Calculated properties

Calculations on Cs₂TlBiBr₆ (Fm3̄m, #225) (+1.5% biaxial strain in the (001) plane, other dimensions held) with revPBE+D3(BJ) yield a calculated minimum vertical band gap of 1.929 eV.
With DFT (LDA), we obtain for MoWSSe₃ (P3m1, #156) (+3% uniaxial strain along [0001], other dimensions held) a calculated minimum vertical band gap of 0.954 eV.
Calculations on cuprite-type Ag₂O with HSE03 yield a calculated minimum vertical band gap of 0.877 eV. Experimentally, it has a band gap of 1.35 eV (approximate).
With DFT-PBEsol, we obtain for Li2SrNb2O7 (I4/mmm) (+3% biaxial strain in the (001) plane) a calculated minimum vertical band gap of 1.848 eV.
With DFT-PBEsol, we obtain for In₂Ga₅AlN₈ (Cm, #8) a calculated minimum vertical band gap of 1.152 eV.
With mBJ, we obtain for CaSrSn₂O₆ (P4/mmm, #123) a calculated minimum vertical band gap of 3.879 eV.
Calculations on B₂CS (P3m1, #156) with DFT (LDA) (remark: doubtful: it relaxed to a cell whose proportions differ from the given one's by over 8%) yield a calculated minimum vertical band gap of 3.036 eV.
With DFT (LDA), we obtain for NaInClBr (P4mm, #99) a calculated minimum vertical band gap of 2.336 eV.